Computed values

| Formula | Space group | System | Method | Remark | Result |
|---|---|---|---|---|---|
| Ca2MoO5 | C2 | - | MGGAC | doubtful | mean electron mass 7.94 electron masses |
| NiB (nickel monoboride) | No. 62 | (010) surface plane, film thickness 8.9 Å | PET-OMat-S (machine-learned potential) | - | surface energy 2.5 J/m² |
| Hf2SnSe6 | No. 12 | 2D form, 1-layer | HSE06+D3 | - | calculated smallest direct gap 1.762 eV |
| Sc6Zn5Sn | - | (010) slab, parent-cubic {110} orientation, with a thickness of about 7 Å | HISS+SOC | - | calculated band gap 0.0 eV |